First-principles data

## monoclinic HfGeSiO$_6$ [P2, #3]
DFT-PBEsol results
density: 3.844 g/cm³
mean distance to the nearest neighbour: 1.695 Å
lattice constant a: 5.328 Å
lattice constant b: 6.098 Å
lattice constant c: 5.616 Å
β of the conventional cell: 117.3 °

## SrPbZrTiO6 [Pmm2]
DFT-PBEsol results
hole mass (harmonic mean over directions): 0.553 m_e
shear modulus (Hill average): 38.62 GPa
Young's modulus (Hill average): 105.1 GPa

## Li2HfWO6 [C2], +1.6% uniaxial strain along [001], other dimensions held
CHGNet 0.3.0 (machine-learned potential) results
energy relative to the unstrained cell: 0.779 meV/atom
uniaxial stress, positive in tension: 1.154 GPa

## cubic LaAlO3 [Pm-3m], -2.25% biaxial strain in the (001) plane, other dimensions held
DFT-PBEsol results
mean distance to the nearest neighbour: 2.004 Å
shortest distance from O to its first shell of neighbours: 1.843 Å
longest distance from O to its first shell of neighbours: 1.886 Å

## trigonal Zn$_4$S$_3$Se [P3m1, #156]
PBE+D3(BJ) results
energy of formation: -0.9 eV per atom

## cubic Mg$_2$Bi [Fm$\bar{3}$m, #225]
MACE-MPA-0 (machine-learned potential) results
remark: doubtful: the cell is unstable against strain in DFT
elastic constant C11: 10.77 GPa
elastic constant C12: 20.30 GPa
elastic constant C44: -12.54 GPa

## MgCd2S2Se [P3m1]
HSEsol results
calculated band gap: 2.0 eV

## PdFe [P4/mmm], on the lattice of NiFe
DFT-PBEsol results
mean distance to the nearest neighbour: 2.374 Å
mean distance from the Pd site to its 12 nearest neighbours: 2.561 Å

## BaWO3 [Pm-3m]
DFT-r2SCAN results
density of states within about 0.2 eV of the Fermi level: 0.340 states/eV per atom
shear modulus (Hill average): 99.95 GPa
Young's modulus (Hill average): 258.0 GPa
elastic constant C11: 380.6 GPa
elastic constant C12: 118.1 GPa
elastic constant C44: 83.19 GPa

## cubic RbCdCl$_3$
PBEsol+D3 results
shear modulus (Hill average): 19.50 GPa
Young's modulus (Hill average): 50.91 GPa
elastic constant C11: 83.09 GPa
elastic constant C12: 23.82 GPa
elastic constant C44: 14.65 GPa

## monoclinic GeSi$_3$C$_4$ [Pm, #6]
RPBE results
remark: doubtful: it includes the strain energy of another functional's geometry
energy of formation: 0.7 eV per atom

## cubic BaMoO$_3$
DFT-r2SCAN results
density of states within about 0.2 eV of the Fermi level: 0.399 states/eV per atom